Computed values

We ran r2SCAN+D3(BJ) on trigonal HgInTeI (P3m1, #156) (-1.6% biaxial strain in the (0001) plane) and found that its cell volume per atom is 36.1 A^3/atom.